DFT results

Formula	Case	Method	Remark	Result
Ta-doped β-Ga2O3 (C2/m, 4.17% of Ga sites substituted, 1.6×10²¹ cm⁻³)	neutral dopant in a periodic supercell, site coordinated by 6 O, undoped r2SCAN lattice parameters, without SOC	HSE06 on r2SCAN geometries	not checked against measurements	shift on doping of the lowest level into which the conduction band edge splits (majority spin) -0.653 eV; spectral weight of the lowest level into which the conduction band edge splits (majority spin) 8 %; shift on doping of the second-lowest level into which the conduction band edge splits (majority spin) -0.086 eV; spectral weight of the second-lowest level into which the conduction band edge splits (majority spin) 90 %
Se-site-doped 2H-MoSe2 (P63/mmc) with an atomic ratio N/(Se + N) of 1.56% (5.0×10²⁰ cm⁻³)	bulk layered structure, periodically repeated neutral impurities, r2SCAN+rVV10 lattice of the pure host, spin-orbit coupling not included	LAK on r2SCAN+rVV10 geometries	not checked against measurements; its carriers are neither clearly free nor bound	shift on doping of the lowest level into which the conduction band edge splits (minority spin) 0.038 eV; spectral weight of the lowest level into which the conduction band edge splits (minority spin) 77 %; shift on doping of the second-lowest level into which the conduction band edge splits (minority spin) 0.157 eV; spectral weight of the second-lowest level into which the conduction band edge splits (minority spin) 14 %
Ge (Fd-3m) with As on 3.12% of the Ge sites (1.4×10²¹ cm⁻³)	periodic array of neutral dopants, at the undoped r2SCAN lattice, no spin-orbit coupling, conduction band edge taken at L	HSE06 on r2SCAN geometries	not checked against measurements	shift on doping of the lowest level into which the conduction band edge splits -0.417 eV; spectral weight of the lowest level into which the conduction band edge splits 23 %; shift on doping of the second-lowest level into which the conduction band edge splits -0.058 eV; spectral weight of the second-lowest level into which the conduction band edge splits 74 %
GaAs (F-43m) at a substitutional Se doping level of 8.1×10²⁰ cm⁻³ (As-site dopant fraction x = 3.7%)	periodic charge-neutral doping, pristine r2SCAN lattice constants, SOC not included	TASK on r2SCAN geometries	not checked against measurements	shift on doping of the lowest level into which the conduction band edge splits -0.155 eV; spectral weight of the lowest level into which the conduction band edge splits 85 %; shift on doping of the second-lowest level into which the conduction band edge splits 0.266 eV; spectral weight of the second-lowest level into which the conduction band edge splits 14 %
Si3Ge (P-4m2) with Te on 12.5% of the Ge sites (1.5×10²¹ cm⁻³)	ordered alloy, periodic array of neutral dopants, at the undoped r2SCAN lattice, no spin-orbit coupling	r2SCAN	not checked against measurements	shift on doping of the lowest level into which the conduction band edge splits -0.530 eV; spectral weight of the lowest level into which the conduction band edge splits 79 %; shift on doping of the second-lowest level into which the conduction band edge splits 0.239 eV; spectral weight of the second-lowest level into which the conduction band edge splits 18 %
Sb-doped ZnO (P63mc, 2.78% of Zn sites substituted, 1.2×10²¹ cm⁻³)	non-SOC calculation, ordered array of charge-neutral dopants, undoped r2SCAN cell parameters, dopant point group 3m	TASK on r2SCAN geometries	not checked against measurements; another form is close in energy, and other methods may prefer it	shift on doping of the lowest level into which the conduction band edge splits -1.815 eV; spectral weight of the lowest level into which the conduction band edge splits 20 %; shift on doping of the second-lowest level into which the conduction band edge splits 0.318 eV; spectral weight of the second-lowest level into which the conduction band edge splits 76 %
4H-SiC (P63mc) with N on 6.25% of the C sites (3.0×10²¹ cm⁻³)	periodic array of neutral dopants, site beside 4 Si (quasi-cubic), at the undoped r2SCAN lattice, site symmetry 3m, no spin-orbit coupling	r2SCAN	not checked against measurements; another form is close in energy, and other methods may prefer it; the conduction band edge is ill-defined	shift on doping of the lowest level into which the conduction band edge splits -0.857 eV; spectral weight of the lowest level into which the conduction band edge splits 25 %; shift on doping of the second-lowest level into which the conduction band edge splits -0.024 eV; spectral weight of the second-lowest level into which the conduction band edge splits 63 %; shift on doping of the third-lowest level into which the conduction band edge splits 0.149 eV; spectral weight of the third-lowest level into which the conduction band edge splits 8 %
2H-MoSe2 (space group P63/mmc) doped with 2.0×10²¹ cm⁻³ bromine occupying 6.25% of the selenium sites	bulk layered structure, periodically repeated neutral impurities, r2SCAN+rVV10 lattice of the pure host, spin-orbit coupling not included	HSE06 on r2SCAN+rVV10 geometries	not checked against measurements; its carriers are neither clearly free nor bound; the conduction band edge is ill-defined	shift on doping of the lowest level into which the conduction band edge splits (majority spin) -0.836 eV; spectral weight of the lowest level into which the conduction band edge splits (majority spin) 15 %; shift on doping of the second-lowest level into which the conduction band edge splits (majority spin) -0.224 eV; spectral weight of the second-lowest level into which the conduction band edge splits (majority spin) 38 %; shift on doping of the third-lowest level into which the conduction band edge splits (majority spin) -0.111 eV; spectral weight of the third-lowest level into which the conduction band edge splits (majority spin) 19 %
Mo-doped In2O3 (Ia-3, 6.25% of In sites substituted, 1.9×10²¹ cm⁻³)	periodically repeated neutral dopants, site with 6 O neighbors and point symmetry -3, r2SCAN lattice constants of the pristine host, no SOC	HSE06 on r2SCAN geometries	not checked against measurements; another form is close in energy, and other methods may prefer it; the conduction band edge is ill-defined	shift on doping of the lowest level into which the conduction band edge splits (majority spin) -0.264 eV; spectral weight of the lowest level into which the conduction band edge splits (majority spin) 20 %; shift on doping of the second-lowest level into which the conduction band edge splits (majority spin) 0.248 eV; spectral weight of the second-lowest level into which the conduction band edge splits (majority spin) 77 %
Nb-doped InGaZnO4 (R3m, 25% of In sites substituted, 3.1×10²¹ cm⁻³)	crystal with Ga and Zn in separate layers, periodic array of neutral dopants, at the undoped r2SCAN lattice, site symmetry 3m, no spin-orbit coupling	HSE06 on r2SCAN geometries	not checked against measurements; another form is close in energy, and other methods may prefer it; its carriers are neither clearly free nor bound; the conduction band edge is ill-defined	shift on doping of the lowest level into which the conduction band edge splits (majority spin) -0.179 eV; spectral weight of the lowest level into which the conduction band edge splits (majority spin) 45 %; shift on doping of the second-lowest level into which the conduction band edge splits (majority spin) 0.282 eV; spectral weight of the second-lowest level into which the conduction band edge splits (majority spin) 50 %
2H-MoS2 (space group P63/mmc) doped with 2.3×10²¹ cm⁻³ phosphorus occupying 6.25% of the sulfur sites	bulk layered structure, periodically repeated neutral impurities, r2SCAN+rVV10 lattice of the pure host, spin-orbit coupling not included	HSE06 on r2SCAN+rVV10 geometries	not checked against measurements	shift on doping of the lowest level into which the conduction band edge splits 0.053 eV; spectral weight of the lowest level into which the conduction band edge splits 81 %; shift on doping of the second-lowest level into which the conduction band edge splits 0.096 eV; spectral weight of the second-lowest level into which the conduction band edge splits 13 %
Ge (Fd-3m) with C on 0.781% of the Ge sites (3.4×10²⁰ cm⁻³)	periodic array of neutral dopants, at the undoped r2SCAN lattice, no spin-orbit coupling, conduction band edge taken at L	r2SCAN	not checked against measurements	shift on doping of the lowest level into which the conduction band edge splits -0.447 eV; spectral weight of the lowest level into which the conduction band edge splits 8 %; shift on doping of the second-lowest level into which the conduction band edge splits -0.021 eV; spectral weight of the second-lowest level into which the conduction band edge splits 84 %
N-doped Ge (Fd-3m, 3.4×10²⁰ cm⁻³, 0.781 at.% substitutional N)	periodically doped with neutral impurities, r2SCAN cell parameters from before doping, excluding SOC, CB edge read at the L point	TASK on r2SCAN geometries	not checked against measurements	shift on doping of the lowest level into which the conduction band edge splits -0.045 eV; spectral weight of the lowest level into which the conduction band edge splits 78 %; shift on doping of the second-lowest level into which the conduction band edge splits 0.223 eV; spectral weight of the second-lowest level into which the conduction band edge splits 9 %
SiGe (F-43m) at a substitutional N doping level of 8.7×10²⁰ cm⁻³ (Ge-site dopant fraction x = 3.7%)	ordered alloy, periodic neutral dopants on 3m-symmetry sites, pristine r2SCAN cell, no SOC	LAK on r2SCAN geometries	not checked against measurements; another form is close in energy, and other methods may prefer it; the conduction band edge is ill-defined	shift on doping of the lowest level into which the conduction band edge splits (majority spin) -0.197 eV; spectral weight of the lowest level into which the conduction band edge splits (majority spin) 40 %; shift on doping of the second-lowest level into which the conduction band edge splits (majority spin) 0.157 eV; spectral weight of the second-lowest level into which the conduction band edge splits (majority spin) 45 %; shift on doping of the third-lowest level into which the conduction band edge splits (majority spin) 0.474 eV; spectral weight of the third-lowest level into which the conduction band edge splits (majority spin) 7 %
β polymorph of Ga2O3 (C2/m) with 9.5×10²⁰ tantalum atoms per cm³ in place of 2.5% of its gallium atoms	neutral dopant in a periodic supercell, site coordinated by 6 O, undoped r2SCAN lattice parameters, without SOC	LAK on r2SCAN geometries	not checked against measurements	shift on doping of the lowest level into which the conduction band edge splits (majority spin) -0.078 eV; spectral weight of the lowest level into which the conduction band edge splits (majority spin) 59 %; shift on doping of the second-lowest level into which the conduction band edge splits (majority spin) 0.151 eV; spectral weight of the second-lowest level into which the conduction band edge splits (majority spin) 40 %
c-Ge (Fd-3m) containing 1.4×10²¹ Ga atoms per cm³ on lattice sites (3.12 at.%)	periodically doped with neutral impurities, r2SCAN cell parameters from before doping, excluding SOC, CB edge read at the L point	LAK on r2SCAN geometries	not checked against measurements	shift on doping of the lowest level into which the conduction band edge splits 0.069 eV; spectral weight of the lowest level into which the conduction band edge splits 74 %; shift on doping of the second-lowest level into which the conduction band edge splits 0.288 eV; spectral weight of the second-lowest level into which the conduction band edge splits 22 %
SiGe (F-43m) with N on 1.56% of the Si sites (3.7×10²⁰ cm⁻³)	ordered alloy, periodic array of neutral dopants, at the undoped r2SCAN lattice, no spin-orbit coupling	LAK on r2SCAN geometries	not checked against measurements	shift on doping of the lowest level into which the conduction band edge splits 0.020 eV; spectral weight of the lowest level into which the conduction band edge splits 83 %; shift on doping of the second-lowest level into which the conduction band edge splits 0.118 eV; spectral weight of the second-lowest level into which the conduction band edge splits 11 %
Ge (Fd-3m) with In on 3.12% of the Ge sites (1.4×10²¹ cm⁻³)	periodic array of neutral dopants, at the undoped r2SCAN lattice, no spin-orbit coupling, conduction band edge taken at L	HSE06 on r2SCAN geometries	not checked against measurements	shift on doping of the lowest level into which the conduction band edge splits 0.033 eV; spectral weight of the lowest level into which the conduction band edge splits 73 %; shift on doping of the second-lowest level into which the conduction band edge splits 0.365 eV; spectral weight of the second-lowest level into which the conduction band edge splits 18 %
Tl-doped Ge (Fd-3m, 6.8×10²⁰ cm⁻³, 1.56 at.% substitutional Tl)	periodically doped with neutral impurities, r2SCAN cell parameters from before doping, excluding SOC, CB edge read at the L point	TASK on r2SCAN geometries	not checked against measurements	shift on doping of the lowest level into which the conduction band edge splits 0.030 eV; spectral weight of the lowest level into which the conduction band edge splits 73 %; shift on doping of the second-lowest level into which the conduction band edge splits 0.192 eV; spectral weight of the second-lowest level into which the conduction band edge splits 18 %
2H-MoS2 (space group P63/mmc) doped with 2.3×10²¹ cm⁻³ rhenium occupying 12.5% of the molybdenum sites	bulk layered structure, periodically repeated neutral impurities, r2SCAN+rVV10 lattice of the pure host, spin-orbit coupling not included	LAK on r2SCAN+rVV10 geometries	not checked against measurements	shift on doping of the lowest level into which the conduction band edge splits (majority spin) -0.233 eV; spectral weight of the lowest level into which the conduction band edge splits (majority spin) 42 %; shift on doping of the second-lowest level into which the conduction band edge splits (majority spin) -0.083 eV; spectral weight of the second-lowest level into which the conduction band edge splits (majority spin) 49 %
3C-SiC (F-43m) with Sn on 0.926% of the C sites (4.5×10²⁰ cm⁻³)	periodic array of neutral dopants, at the undoped r2SCAN lattice, no spin-orbit coupling	TASK on r2SCAN geometries	not checked against measurements	shift on doping of the lowest level into which the conduction band edge splits -0.114 eV; spectral weight of the lowest level into which the conduction band edge splits 32 %; shift on doping of the second-lowest level into which the conduction band edge splits 0.034 eV; spectral weight of the second-lowest level into which the conduction band edge splits 66 %
c-Ge (Fd-3m) containing 1.4×10²¹ C atoms per cm³ on lattice sites (3.12 at.%)	periodically doped with neutral impurities, r2SCAN cell parameters from before doping, excluding SOC, CB edge read at the L point	r2SCAN	not checked against measurements; the doped cell is a semimetal	shift on doping of the lowest level into which the conduction band edge splits -0.475 eV; spectral weight of the lowest level into which the conduction band edge splits 22 %; shift on doping of the second-lowest level into which the conduction band edge splits -0.068 eV; spectral weight of the second-lowest level into which the conduction band edge splits 69 %
4H-SiC (P63mc) with Al on 1.56% of the C sites (7.6×10²⁰ cm⁻³)	periodic array of neutral dopants, site beside 4 Si (hexagonal), at the undoped r2SCAN lattice, site symmetry 3m, no spin-orbit coupling	HSE06 on r2SCAN geometries	not checked against measurements; another form is close in energy, and other methods may prefer it	shift on doping of the lowest level into which the conduction band edge splits (minority spin) -0.084 eV; spectral weight of the lowest level into which the conduction band edge splits (minority spin) 29 %; shift on doping of the second-lowest level into which the conduction band edge splits (minority spin) 0.028 eV; spectral weight of the second-lowest level into which the conduction band edge splits (minority spin) 66 %
c-Ge (Fd-3m) containing 1.4×10²¹ Te atoms per cm³ on lattice sites (3.12 at.%)	periodically doped with neutral impurities, r2SCAN cell parameters from before doping, excluding SOC, CB edge read at the L point	TASK on r2SCAN geometries	not checked against measurements	shift on doping of the lowest level into which the conduction band edge splits -0.571 eV; spectral weight of the lowest level into which the conduction band edge splits 23 %; shift on doping of the second-lowest level into which the conduction band edge splits -0.103 eV; spectral weight of the second-lowest level into which the conduction band edge splits 74 %